Relaxed structures from a DFT study of Ru(Me-amd)2(CO)2 adsorbed on Ru(0001) precovered with 4.4 C2H5 per nm²

They can include metastable forms and reference structures, such as a clean host or a free molecule. Learned potentials proposed many of the starting structures, and made any amorphous part.

A slab (C24H53N4O2Ru101), relaxed in rev-vdW-DF2 with the first 50 atoms held:
184
Lattice="13.5531 0 0 -6.7765 11.7373 0 0 0 30" pbc="T T F"
Ru 0 1.565 6
Ru 2.711 1.565 6
Ru 5.421 1.565 6
Ru 8.132 1.565 6
Ru 10.842 1.565 6
Ru -1.355 3.912 6
Ru 1.355 3.912 6
Ru 4.066 3.912 6
Ru 6.777 3.912 6
Ru 9.487 3.912 6
Ru -2.711 6.26 6
Ru 0 6.26 6
Ru 2.711 6.26 6
Ru 5.421 6.26 6
Ru 8.132 6.26 6
Ru -4.066 8.607 6
Ru -1.355 8.607 6
Ru 1.355 8.607 6
Ru 4.066 8.607 6
Ru 6.776 8.607 6
Ru -5.421 10.955 6
Ru -2.711 10.955 6
Ru 0 10.955 6
Ru 2.711 10.955 6
Ru 5.421 10.955 6
Ru 1.355 0.782 8.138
Ru 4.066 0.782 8.138
Ru 6.777 0.782 8.138
Ru 9.487 0.782 8.138
Ru 12.198 0.782 8.138
Ru 0 3.13 8.138
Ru 2.711 3.13 8.138
Ru 5.421 3.13 8.138
Ru 8.132 3.13 8.138
Ru 10.843 3.13 8.138
Ru -1.355 5.477 8.138
Ru 1.355 5.477 8.138
Ru 4.066 5.477 8.138
Ru 6.777 5.477 8.138
Ru 9.487 5.477 8.138
Ru -2.711 7.825 8.138
Ru 0 7.825 8.138
Ru 2.711 7.825 8.138
Ru 5.421 7.825 8.138
Ru 8.132 7.825 8.138
Ru -4.066 10.172 8.138
Ru -1.355 10.172 8.138
Ru 1.355 10.172 8.138
Ru 4.066 10.172 8.138
Ru 6.777 10.172 8.138
Ru 1.351 3.909 10.242
Ru 0.018 1.569 10.266
Ru 2.691 1.574 10.26
Ru 5.435 1.552 10.254
Ru 8.132 1.571 10.251
Ru 10.826 1.565 10.283
Ru -1.341 3.898 10.25
Ru 4.048 3.912 10.266
Ru 6.789 3.901 10.276
Ru 9.485 3.924 10.302
Ru -2.726 6.241 10.291
Ru 8.133 6.25 10.265
Ru -0.005 6.262 10.267
Ru 2.708 6.267 10.268
Ru 5.435 6.273 10.278
Ru -4.064 8.593 10.26
Ru -1.343 8.609 10.274
Ru 1.363 8.602 10.282
Ru 4.083 8.584 10.309
Ru 6.774 8.582 10.277
Ru -5.42 10.966 10.284
Ru -2.696 10.954 10.273
Ru -0.005 10.975 10.256
Ru 2.706 10.965 10.26
Ru 5.42 10.951 10.262
Ru 4.057 0.797 12.315
Ru 12.207 0.794 12.289
Ru 5.42 3.106 12.306
Ru 8.142 3.1 12.328
Ru 10.854 3.12 12.334
Ru -1.338 5.454 12.34
Ru 1.35 5.472 12.306
Ru 3.998 5.459 12.342
Ru -2.69 7.82 12.324
Ru 0.017 7.802 12.314
Ru 1.294 10.146 12.304
Ru -4.04 10.174 12.306
Ru 4.031 10.201 12.328
Ru 6.771 10.218 12.317
Ru 9.52 0.729 12.386
Ru 1.355 0.763 12.399
Ru 6.804 0.752 12.387
Ru 2.766 3.088 12.369
Ru -0.016 3.155 12.378
Ru 6.777 5.419 12.398
Ru 9.425 5.507 12.44
Ru 2.651 7.828 12.395
Ru 8.157 7.812 12.39
Ru -1.399 10.098 12.377
Ru 5.414 7.813 12.514
C 6.955 8.623 13.833
C 5.367 6.058 13.886
C 3.952 2.492 14.076
C -1.145 3.86 14.077
H -2.804 8.189 14.137
C -2.509 9.327 14.095
H 4.104 1.351 14.187
H 5.061 2.87 14.152
H 11.356 3.395 14.21
H -1.379 5.008 14.156
H 3.9 10.467 14.204
C 3.385 11.511 14.235
H -3.528 9.8 14.274
O 6.922 9.761 14.4
C 6.824 0.273 14.482
C 1.166 0.686 14.543
O 4.353 5.559 14.453
C 2.379 7.919 14.541
H 11.961 0.984 14.619
H 7.983 3.772 14.608
N 8.878 5.676 14.62
H 0.488 11.002 14.634
H 5.754 0.146 14.701
H 0.158 0.304 14.737
H 1.144 1.764 14.729
H 1.737 5.846 14.8
Ru 6.992 6.852 14.798
H 2.457 11.243 14.764
H 0.405 7.025 14.904
H 3.41 7.779 14.898
H 2.053 8.928 14.852
C 11.052 0.623 15.139
H 9.703 3.75 15.086
C 8.761 4.311 15.18
C 1.471 6.863 15.156
H 8.455 1.506 15.272
H -0.733 9.06 15.346
H 3.171 0.211 15.366
C 3.402 2.921 15.448
C -0.467 3.604 15.434
H 0.538 4.048 15.447
C -1.753 9.463 15.428
H -4.798 10.64 15.441
C 7.409 1.252 15.486
H 10.516 1.526 15.47
H 6.84 2.188 15.472
H -1.957 6.389 15.504
H 4.922 9.575 15.501
C -4.671 11.725 15.515
H -0.369 2.529 15.626
H 2.354 2.636 15.571
H 3.482 4.008 15.552
C 9.468 6.497 15.625
H -1.677 10.511 15.739
H 11.396 0.079 16.038
H 5.936 3.743 16.041
N 8.63 7.409 15.987
H 8.458 4.331 16.238
C -2.76 6.198 16.235
N 5.689 7.762 16.164
H -2.269 8.925 16.238
H 3.97 2.446 16.267
H -1.037 4.035 16.277
H 1.546 6.839 16.265
C 5.132 9.062 16.442
H 7.359 0.85 16.518
H -2.705 5.138 16.518
H 1.862 0.275 16.558
N 6.34 5.718 16.562
H -5.198 9.295 16.827
C 6.081 4.352 16.944
C 5.567 6.718 16.974
H 4.185 8.978 16.999
H 5.83 9.705 17.013
H -2.572 6.803 17.13
C 8.711 8.298 17.118
H 6.916 3.908 17.513
H 5.165 4.25 17.545
H -3.828 8.385 17.533
H 3.615 6.563 17.866
H 8.037 7.916 17.903
C 4.665 6.694 18.176
H 4.731 7.64 18.73
H 4.93 5.879 18.858

A slab (C24H53N4O2Ru101), relaxed in rev-vdW-DF2 with the first 50 atoms held:
184
Lattice="13.5531 0 0 -6.7765 11.7373 0 0 0 30" pbc="T T F"
Ru 0 1.565 6
Ru 2.711 1.565 6
Ru 5.421 1.565 6
Ru 8.132 1.565 6
Ru 10.842 1.565 6
Ru -1.355 3.912 6
Ru 1.355 3.912 6
Ru 4.066 3.912 6
Ru 6.777 3.912 6
Ru 9.487 3.912 6
Ru -2.711 6.26 6
Ru 0 6.26 6
Ru 2.711 6.26 6
Ru 5.421 6.26 6
Ru 8.132 6.26 6
Ru -4.066 8.607 6
Ru -1.355 8.607 6
Ru 1.355 8.607 6
Ru 4.066 8.607 6
Ru 6.776 8.607 6
Ru -5.421 10.955 6
Ru -2.711 10.955 6
Ru 0 10.955 6
Ru 2.711 10.955 6
Ru 5.421 10.955 6
Ru 1.355 0.782 8.138
Ru 4.066 0.782 8.138
Ru 6.777 0.782 8.138
Ru 9.487 0.782 8.138
Ru 12.198 0.782 8.138
Ru 0 3.13 8.138
Ru 2.711 3.13 8.138
Ru 5.421 3.13 8.138
Ru 8.132 3.13 8.138
Ru 10.843 3.13 8.138
Ru -1.355 5.477 8.138
Ru 1.355 5.477 8.138
Ru 4.066 5.477 8.138
Ru 6.777 5.477 8.138
Ru 9.487 5.477 8.138
Ru -2.711 7.825 8.138
Ru 0 7.825 8.138
Ru 2.711 7.825 8.138
Ru 5.421 7.825 8.138
Ru 8.132 7.825 8.138
Ru -4.066 10.172 8.138
Ru -1.355 10.172 8.138
Ru 1.355 10.172 8.138
Ru 4.066 10.172 8.138
Ru 6.777 10.172 8.138
Ru 0.015 1.553 10.244
Ru 2.707 1.558 10.24
Ru 5.421 6.261 10.239
Ru -4.04 8.597 10.239
Ru 0.021 10.948 10.249
Ru 10.854 1.546 10.275
Ru 5.407 1.568 10.268
Ru 8.136 1.569 10.28
Ru -1.353 3.926 10.29
Ru 1.353 3.919 10.269
Ru 4.08 3.929 10.267
Ru 6.771 3.931 10.28
Ru 9.48 3.912 10.261
Ru -2.692 6.25 10.284
Ru -0.004 6.247 10.265
Ru 8.102 6.244 10.293
Ru 2.736 6.258 10.283
Ru -1.351 8.59 10.27
Ru 1.363 8.618 10.27
Ru 4.078 8.609 10.283
Ru 6.761 8.582 10.273
Ru 2.725 10.932 10.298
Ru 5.406 10.945 10.283
Ru -5.408 10.973 10.256
Ru -2.717 10.97 10.253
Ru 6.75 0.776 12.307
Ru 9.468 0.801 12.334
Ru 12.235 0.787 12.326
Ru 0.025 3.114 12.323
Ru 2.753 3.129 12.326
Ru 5.449 3.099 12.327
Ru 10.846 3.135 12.304
Ru 1.339 5.467 12.297
Ru 9.457 5.478 12.333
Ru -0.032 7.812 12.302
Ru 8.185 7.842 12.294
Ru -4.055 10.164 12.307
Ru -1.345 10.182 12.304
Ru 6.81 10.193 12.298
Ru 4.113 0.732 12.358
Ru 1.345 0.805 12.359
Ru 8.185 3.058 12.357
Ru -1.33 5.471 12.444
Ru 2.658 7.825 12.382
Ru -2.739 7.859 12.374
Ru 1.381 10.146 12.406
Ru 4.022 5.374 12.464
Ru 5.426 7.835 12.491
Ru 6.865 5.459 12.569
Ru 4.043 10.207 12.553
C 5.395 6.237 13.767
C 5.83 9.08 14.008
C 0.198 1.462 14.057
C -3.846 8.642 14.078
H -4.119 9.781 14.145
H -1.254 10.588 14.122
C -1.58 11.716 14.076
H 9.134 1.03 14.201
H 12.69 0.994 14.189
C 8.938 2.167 14.216
H -0.027 2.589 14.18
H 2.728 3.315 14.216
H 9.184 5.378 14.209
H 8.674 8.187 14.234
H 6.205 0.491 14.268
H 10.992 3.092 14.337
C 3.543 4.149 14.252
C 8.036 5.335 14.39
N 2.247 8.277 14.367
O 6.742 9.845 14.413
H 5.304 2.795 14.457
H 0.217 7.76 14.487
C 2.009 9.737 14.459
C -1.397 5.511 14.625
N 3.395 10.192 14.616
H 7.9 4.294 14.706
H 8.02 2.165 14.835
H 1.375 6.415 14.775
H -1.211 6.571 14.832
H 3.015 4.899 14.86
H -2.452 5.349 14.89
C 10.096 2.818 14.965
C 4.711 3.553 15.037
O 5.16 6.405 14.998
C 1.197 7.481 14.96
Ru 4.237 8.362 14.992
H 0.519 4.568 15.209
H 1.141 0.043 15.418
C 4.417 0.099 15.396
C 0.9 1.113 15.38
H 5.406 4.325 15.375
H 7.598 7.254 15.439
C -3.123 8.421 15.415
H -2.129 8.892 15.403
H -3.276 11.234 15.354
H 1.838 1.679 15.467
H 9.788 3.751 15.453
C -0.526 4.658 15.549
H 0.081 9.766 15.46
H 4.762 11.489 15.51
H 9.852 0.328 15.594
H 4.115 1.132 15.588
C 7.846 6.205 15.642
H -2.981 7.352 15.609
C 1.089 10.179 15.584
C 3.717 11.18 15.642
H 0.996 11.273 15.59
H 10.528 2.161 15.74
H -0.912 3.633 15.651
H 4.354 3.005 15.928
H 1.082 7.668 16.042
H 7.018 5.807 16.242
H 0.27 1.363 16.255
H 8.755 6.178 16.269
H -3.694 8.848 16.262
H -1.757 11.49 16.257
H -0.505 5.087 16.571
H 1.48 9.855 16.567
H 3.609 10.736 16.646
H 2.169 6.033 16.73
N 5.377 8.816 16.722
H 6.474 10.6 16.701
H 7.47 9.14 16.798
N 3.577 7.596 16.904
H 3.817 5.482 17.106
C 6.522 9.593 17.134
C 3.076 6.283 17.286
C 4.695 8.019 17.523
H 6.554 9.696 18.229
H 2.809 6.268 18.357
H 5.5 6.517 18.816
C 5.113 7.548 18.885
H 5.904 8.171 19.313
H 4.26 7.534 19.578

A slab (C24H53N4O2Ru101), relaxed in rev-vdW-DF2 with the first 50 atoms held:
184
Lattice="13.5531 0 0 -6.7765 11.7373 0 0 0 30" pbc="T T F"
Ru 0 1.565 6
Ru 2.711 1.565 6
Ru 5.421 1.565 6
Ru 8.132 1.565 6
Ru 10.842 1.565 6
Ru -1.355 3.912 6
Ru 1.355 3.912 6
Ru 4.066 3.912 6
Ru 6.777 3.912 6
Ru 9.487 3.912 6
Ru -2.711 6.26 6
Ru 0 6.26 6
Ru 2.711 6.26 6
Ru 5.421 6.26 6
Ru 8.132 6.26 6
Ru -4.066 8.607 6
Ru -1.355 8.607 6
Ru 1.355 8.607 6
Ru 4.066 8.607 6
Ru 6.776 8.607 6
Ru -5.421 10.955 6
Ru -2.711 10.955 6
Ru 0 10.955 6
Ru 2.711 10.955 6
Ru 5.421 10.955 6
Ru 1.355 0.782 8.138
Ru 4.066 0.782 8.138
Ru 6.777 0.782 8.138
Ru 9.487 0.782 8.138
Ru 12.198 0.782 8.138
Ru 0 3.13 8.138
Ru 2.711 3.13 8.138
Ru 5.421 3.13 8.138
Ru 8.132 3.13 8.138
Ru 10.843 3.13 8.138
Ru -1.355 5.477 8.138
Ru 1.355 5.477 8.138
Ru 4.066 5.477 8.138
Ru 6.777 5.477 8.138
Ru 9.487 5.477 8.138
Ru -2.711 7.825 8.138
Ru 0 7.825 8.138
Ru 2.711 7.825 8.138
Ru 5.421 7.825 8.138
Ru 8.132 7.825 8.138
Ru -4.066 10.172 8.138
Ru -1.355 10.172 8.138
Ru 1.355 10.172 8.138
Ru 4.066 10.172 8.138
Ru 6.777 10.172 8.138
Ru 0.014 6.245 10.248
Ru -0.023 1.556 10.26
Ru 2.72 1.579 10.267
Ru 5.431 1.565 10.275
Ru 8.127 1.553 10.271
Ru 10.845 1.57 10.281
Ru -1.369 3.914 10.285
Ru 1.375 3.921 10.26
Ru 4.065 3.922 10.254
Ru 6.777 3.911 10.26
Ru 9.495 3.933 10.284
Ru -2.72 6.257 10.288
Ru 2.704 6.253 10.271
Ru 5.442 6.271 10.293
Ru 8.137 6.255 10.257
Ru -4.058 8.605 10.26
Ru -1.355 8.605 10.262
Ru 1.36 8.61 10.261
Ru 4.066 8.585 10.28
Ru 6.775 8.585 10.283
Ru -5.421 10.945 10.267
Ru -2.719 10.952 10.262
Ru 0.014 10.954 10.264
Ru 2.7 10.954 10.264
Ru 5.412 10.972 10.287
Ru 1.372 0.789 12.297
Ru 4.062 0.77 12.3
Ru 9.492 0.802 12.33
Ru 0.015 3.126 12.324
Ru 5.409 3.085 12.329
Ru 8.167 3.133 12.289
Ru 10.836 3.131 12.326
Ru -1.345 5.483 12.347
Ru -2.717 7.833 12.31
Ru 0.009 7.825 12.323
Ru -1.362 10.173 12.3
Ru 4.034 10.174 12.319
Ru 6.784 10.196 12.316
Ru 6.72 0.835 12.377
Ru 12.175 0.796 12.418
Ru 2.652 3.093 12.368
Ru 4.003 5.434 12.359
Ru 6.77 5.424 12.409
Ru 1.302 5.522 12.383
Ru 9.462 5.501 12.444
Ru 8.193 7.797 12.4
Ru 2.725 7.87 12.366
Ru -4.015 10.168 12.367
Ru 1.327 10.242 12.383
Ru 5.376 7.804 12.501
C 6.971 8.507 13.844
C 5.541 5.882 13.995
C 1.531 2.402 14.068
C 0.091 6.195 14.055
H 1.314 1.274 14.185
H 0.462 2.84 14.179
H 5.769 2.921 14.234
H -1.041 5.914 14.155
H 0.029 7.347 14.211
C 3.653 8.567 14.175
C 6.171 1.838 14.258
H 3.718 9.705 14.259
H 4.713 8.25 14.378
O 6.839 9.66 14.373
H 9.173 0.771 14.497
H 8.123 3.61 14.518
O 4.486 5.41 14.492
H -1.534 10.017 14.489
C -3.741 10.188 14.504
C 1.131 10.679 14.492
C 12.262 0.625 14.586
N 8.982 5.518 14.606
H 0.111 11.041 14.633
H 7.157 1.992 14.724
H 13.302 0.342 14.809
H 4.32 0.784 14.776
H -2.395 8.506 14.83
H 4.899 11.463 14.82
H 9.87 3.602 14.901
Ru 7.173 6.729 14.86
H -4.596 9.61 14.867
H -3.879 11.217 14.873
C -2.435 9.599 15.001
H 1.167 9.696 14.978
C 8.919 4.126 15.085
C 5.265 1.108 15.244
H -1.294 2.736 15.22
C 2.094 11.649 15.158
H 1.826 8.012 15.284
C 2.219 2.749 15.404
H 2.756 3.705 15.362
C 0.669 5.644 15.372
H 1.764 5.612 15.359
C 2.91 8.06 15.422
C 11.821 1.763 15.501
H 10.73 1.888 15.488
H 0.304 4.62 15.522
H 3.031 11.175 15.482
H 5.747 0.209 15.65
C 9.645 6.277 15.598
H 3.271 7.047 15.648
H 2.944 1.97 15.652
H -2.165 5.032 15.662
H 8.424 0.397 16.049
N 8.909 7.275 15.965
H 5.001 1.749 16.104
H 5.271 9.628 16.088
H -2.244 9.788 16.079
H 1.486 2.79 16.231
H 6.6 3.507 16.195
H 8.664 4.07 16.158
H 0.359 6.246 16.246
C -2.647 5.816 16.256
H 3.109 8.7 16.3
H -1.942 6.651 16.38
N 6.015 7.673 16.358
H 12.112 1.562 16.552
N 6.542 5.56 16.589
H 5.056 4.058 16.86
C 6.15 4.2 16.912
C 5.758 9.011 16.851
H -4.641 9.128 16.938
C 5.897 6.592 17.125
C -4.384 8.079 17.137
H 6.691 9.535 17.123
H -2.862 5.409 17.26
H -3.334 8.025 17.459
H 5.109 8.976 17.74
H 6.499 3.897 17.918
H 8.531 7.717 17.961
H 4.091 6.893 18.261
C 5.124 6.546 18.415
H 5.092 5.527 18.815
H 5.583 7.197 19.175

A slab (C24H53N4O2Ru101), relaxed in rev-vdW-DF2 with the first 50 atoms held:
184
Lattice="13.5531 0 0 -6.7765 11.7373 0 0 0 30" pbc="T T F"
Ru 0 1.565 6
Ru 2.711 1.565 6
Ru 5.421 1.565 6
Ru 8.132 1.565 6
Ru 10.842 1.565 6
Ru -1.355 3.912 6
Ru 1.355 3.912 6
Ru 4.066 3.912 6
Ru 6.777 3.912 6
Ru 9.487 3.912 6
Ru -2.711 6.26 6
Ru 0 6.26 6
Ru 2.711 6.26 6
Ru 5.421 6.26 6
Ru 8.132 6.26 6
Ru -4.066 8.607 6
Ru -1.355 8.607 6
Ru 1.355 8.607 6
Ru 4.066 8.607 6
Ru 6.776 8.607 6
Ru -5.421 10.955 6
Ru -2.711 10.955 6
Ru 0 10.955 6
Ru 2.711 10.955 6
Ru 5.421 10.955 6
Ru 1.355 0.782 8.138
Ru 4.066 0.782 8.138
Ru 6.777 0.782 8.138
Ru 9.487 0.782 8.138
Ru 12.198 0.782 8.138
Ru 0 3.13 8.138
Ru 2.711 3.13 8.138
Ru 5.421 3.13 8.138
Ru 8.132 3.13 8.138
Ru 10.843 3.13 8.138
Ru -1.355 5.477 8.138
Ru 1.355 5.477 8.138
Ru 4.066 5.477 8.138
Ru 6.777 5.477 8.138
Ru 9.487 5.477 8.138
Ru -2.711 7.825 8.138
Ru 0 7.825 8.138
Ru 2.711 7.825 8.138
Ru 5.421 7.825 8.138
Ru 8.132 7.825 8.138
Ru -4.066 10.172 8.138
Ru -1.355 10.172 8.138
Ru 1.355 10.172 8.138
Ru 4.066 10.172 8.138
Ru 6.777 10.172 8.138
Ru 8.136 1.561 10.247
Ru 9.489 3.927 10.247
Ru -0.013 6.249 10.246
Ru -4.051 8.593 10.246
Ru 0.018 1.551 10.28
Ru 2.711 1.568 10.27
Ru 5.432 1.573 10.276
Ru 10.841 1.562 10.282
Ru -1.358 3.911 10.271
Ru 1.364 3.902 10.282
Ru 4.06 3.908 10.284
Ru 6.769 3.904 10.281
Ru -2.713 6.251 10.259
Ru 2.713 6.253 10.285
Ru 5.413 6.276 10.273
Ru 8.138 6.257 10.277
Ru -1.363 8.602 10.28
Ru 1.339 8.623 10.271
Ru 4.079 8.601 10.271
Ru 6.769 8.602 10.277
Ru -5.414 10.972 10.283
Ru -2.723 10.959 10.267
Ru 0.002 10.975 10.253
Ru 2.693 10.967 10.272
Ru 5.419 10.955 10.278
Ru 4.066 0.799 12.342
Ru 9.462 0.753 12.318
Ru 0.013 3.135 12.319
Ru 2.701 3.128 12.338
Ru 5.415 3.134 12.328
Ru 8.119 3.118 12.349
Ru 10.851 3.137 12.349
Ru 6.768 5.46 12.318
Ru -0.05 7.806 12.329
Ru 8.151 7.799 12.341
Ru 2.673 7.87 12.31
Ru 6.752 10.147 12.322
Ru -4.057 10.15 12.326
Ru -1.325 10.184 12.319
Ru 4.064 10.19 12.314
Ru 6.724 0.746 12.386
Ru 1.283 0.774 12.42
Ru 12.22 0.791 12.358
Ru 9.498 5.403 12.406
Ru -1.306 5.499 12.398
Ru 1.342 5.452 12.354
Ru 4.092 5.463 12.369
Ru -2.776 7.83 12.39
Ru 5.394 7.755 12.403
Ru 1.412 10.142 12.391
C 9.442 3.977 14.048
C -0.054 6.181 14.045
C 5.594 0.058 14.094
H 8.549 3.192 14.136
C -3.925 8.594 14.055
H -4.109 9.763 14.133
C 0.098 0.503 14.244
H 10.357 3.256 14.195
H 1.08 5.851 14.153
H 0.03 7.337 14.189
H 8.544 8.191 14.208
H -1.345 10.655 14.231
H 4.523 0.459 14.252
H 12.547 0.855 14.278
H 4.106 5.933 14.27
C 4.9 6.777 14.282
H 2.377 8.187 14.286
C 2.101 9.301 14.268
H 6.611 9.996 14.391
H 4.156 10.126 14.493
H 6.648 5.459 14.571
H 4.352 7.549 14.848
H 1.149 9.286 14.831
H 0.561 1.3 14.857
C 3.182 10.049 15.044
C 6.929 10.905 14.986
C 6.066 6.244 15.111
H 3.557 2.412 15.167
H 7.388 0.081 15.341
H -5.611 10.695 15.347
H 2.872 11.083 15.258
C 6.367 0.486 15.357
H 6.443 1.583 15.403
C 9.34 4.646 15.432
H 8.581 5.436 15.44
C -0.604 5.721 15.401
H 6.77 7.047 15.372
C -3.266 8.336 15.421
H -2.225 8.693 15.425
H 3.35 4.142 15.481
H -0.567 4.626 15.475
H -1.641 6.05 15.52
H -3.262 7.263 15.641
H 10.303 5.09 15.704
H 2.967 0.34 15.898
H -1.121 2.606 15.92
H 6.241 10.894 15.852
C 3.519 3.171 15.964
H 5.724 5.757 16.046
H 3.439 9.546 15.997
H 9.08 3.911 16.215
H -0.019 6.14 16.238
H -3.809 8.845 16.239
H 5.866 0.133 16.276
H 11.075 1.614 16.497
H 4.51 3.198 16.452
C 11.865 2.316 16.821
H 2.378 5.589 16.766
C 2.813 0.434 16.99
C 2.448 2.857 16.958
H 11.369 3.228 17.201
N 2.096 1.631 17.338
H -4.544 11.299 17.325
H 4.082 11.579 17.448
H 3.806 0.378 17.48
N 1.739 3.765 17.638
C 2.121 5.151 17.747
N -0.817 1.759 17.812
H 1.284 5.728 18.165
H 5.045 10.365 18.324
H 2.99 5.295 18.42
C 4.663 11.396 18.359
C 12.568 0.638 18.504
Ru 0.904 2.339 18.952
H 3.979 11.465 19.22
N 0.004 0.506 19.392
C 2.336 2.379 20.141
C -0.127 3.372 20.115
H 6.322 10.355 20.223
C 6.799 11.313 20.489
O -0.745 4.071 20.806
H -5.715 11.101 20.777
O 3.2 2.346 20.917
H 6.283 11.712 21.384

A slab (C24H53N4O2Ru101), relaxed in rev-vdW-DF2 with the first 50 atoms held:
184
Lattice="13.5531 0 0 -6.7765 11.7373 0 0 0 30" pbc="T T F"
Ru 0 1.565 6
Ru 2.711 1.565 6
Ru 5.421 1.565 6
Ru 8.132 1.565 6
Ru 10.842 1.565 6
Ru -1.355 3.912 6
Ru 1.355 3.912 6
Ru 4.066 3.912 6
Ru 6.776 3.912 6
Ru 9.487 3.912 6
Ru -2.711 6.26 6
Ru 0 6.26 6
Ru 2.711 6.26 6
Ru 5.421 6.26 6
Ru 8.132 6.26 6
Ru -4.066 8.607 6
Ru -1.355 8.607 6
Ru 1.355 8.607 6
Ru 4.066 8.607 6
Ru 6.776 8.607 6
Ru -5.421 10.955 6
Ru -2.711 10.955 6
Ru 0 10.955 6
Ru 2.711 10.955 6
Ru 5.421 10.955 6
Ru 1.355 0.782 8.138
Ru 4.066 0.782 8.138
Ru 6.776 0.782 8.138
Ru 9.487 0.782 8.138
Ru 12.198 0.782 8.138
Ru 0 3.13 8.138
Ru 2.711 3.13 8.138
Ru 5.421 3.13 8.138
Ru 8.132 3.13 8.138
Ru 10.842 3.13 8.138
Ru -1.355 5.477 8.138
Ru 1.355 5.477 8.138
Ru 4.066 5.477 8.138
Ru 6.776 5.477 8.138
Ru 9.487 5.477 8.138
Ru -2.711 7.825 8.138
Ru 0 7.825 8.138
Ru 2.711 7.825 8.138
Ru 5.421 7.825 8.138
Ru 8.132 7.825 8.138
Ru -4.066 10.172 8.138
Ru -1.355 10.172 8.138
Ru 1.355 10.172 8.138
Ru 4.066 10.172 8.138
Ru 6.776 10.172 8.138
Ru 4.062 3.909 10.243
Ru 8.132 6.254 10.239
Ru 4.067 8.62 10.247
Ru -0.016 1.555 10.27
Ru 2.717 1.575 10.283
Ru 5.415 1.572 10.271
Ru 8.123 1.581 10.286
Ru 10.854 1.558 10.273
Ru -1.358 3.917 10.293
Ru 1.366 3.924 10.279
Ru 6.784 3.916 10.26
Ru 9.472 3.912 10.291
Ru -2.699 6.248 10.252
Ru -0.004 6.247 10.262
Ru 2.699 6.257 10.288
Ru 5.438 6.265 10.28
Ru -4.062 8.601 10.278
Ru -1.355 8.607 10.253
Ru 1.352 8.609 10.28
Ru 6.778 8.592 10.281
Ru -0.001 10.942 10.277
Ru 2.713 10.947 10.272
Ru -5.418 10.963 10.271
Ru -2.711 10.951 10.276
Ru 5.412 10.965 10.275
Ru 9.504 0.733 12.325
Ru 12.168 0.747 12.335
Ru 1.345 0.817 12.345
Ru 4.081 0.762 12.347
Ru 6.78 0.754 12.334
Ru 0.009 3.149 12.344
Ru 5.436 3.151 12.337
Ru 4.059 5.449 12.33
Ru 1.314 5.524 12.342
Ru 9.476 5.518 12.338
Ru -2.672 7.825 12.341
Ru 0.018 7.841 12.323
Ru -4.08 10.145 12.341
Ru 1.346 10.15 12.328
Ru 6.782 10.178 12.336
Ru 2.633 3.108 12.368
Ru 8.212 3.106 12.405
Ru 10.815 3.113 12.356
Ru 6.723 5.44 12.382
Ru -1.382 5.51 12.4
Ru 2.688 7.834 12.36
Ru 5.404 7.837 12.351
Ru 8.112 7.892 12.367
Ru 4.06 10.144 12.408
Ru -1.337 10.232 12.381
C 1.483 2.421 14.071
C 5.525 4.715 14.06
C -2.577 6.241 14.059
C 4.068 8.752 14.088
C 8.138 9.267 14.084
C -1.35 11.581 14.092
H 4.518 0.549 14.247
H 6.306 0.578 14.244
H 1.301 1.286 14.248
H 0.421 2.845 14.244
H 5.353 3.56 14.189
H 4.438 5.11 14.208
H 9.889 5.851 14.209
H -2.733 7.397 14.19
H 3.185 8.019 14.249
H 4.982 8.038 14.223
H -4.506 9.984 14.22
H 7.261 10.012 14.232
C 9.337 2.896 14.263
H 10.479 3.103 14.272
H 9.443 0.69 14.553
H 8.976 3.778 14.822
C 9.141 1.624 15.088
H 3.285 2.429 15.307
C 2.281 2.88 15.305
H 2.4 3.973 15.292
H 8.083 1.496 15.364
H 7.278 4.812 15.376
C 6.218 5.1 15.379
C -1.868 5.862 15.37
H -0.852 6.284 15.392
H 8.928 7.694 15.399
C 8.132 8.452 15.389
C 4.079 9.588 15.384
H -2.2 10.028 15.379
H -0.426 10.082 15.381
H 4.916 10.302 15.383
C -1.332 10.704 15.36
H -1.78 4.772 15.459
H 6.166 6.186 15.527
H 7.174 7.928 15.499
H 3.147 10.166 15.469
H 9.747 1.634 16.013
H -0.76 1.359 16.085
H -0.671 3.136 16.142
H 1.768 2.604 16.243
H 5.738 4.612 16.247
H -2.421 6.234 16.252
H 4.167 8.943 16.279
H 8.269 9.102 16.272
H -1.355 11.324 16.276
H 2.123 6.345 16.371
C -0.889 2.24 16.742
H -6.156 11.464 16.939
H 11.594 2.293 17.028
H 3.635 5.639 16.998
C 2.663 6.055 17.288
H 4.163 3.752 17.643
H 0.207 7.166 17.559
N -0.029 2.214 17.892
H 2.845 6.973 17.87
H 5.99 11.1 17.958
C -6.523 11.462 17.977
H 3.395 2.218 18.113
C 1.857 5.077 18.093
C 3.539 3.271 18.414
N 0.576 5.274 18.433
H -1.161 6.425 18.421
C -0.07 6.561 18.44
C 0.322 1.109 18.557
N 2.271 3.917 18.585
H -5.926 10.747 18.555
H 0.176 7.146 19.348
H 4.112 3.265 19.359
Ru 0.412 3.501 19.535
N 0.715 1.437 19.783
C -1.365 3.508 20.097
O 11.07 3.57 20.406
H -5.437 11.279 20.492
C 1.371 0.61 20.758
H 2.431 0.9 20.882
C 0.968 4.229 21.16
H 0.885 0.727 21.739
O 1.31 4.62 22.199
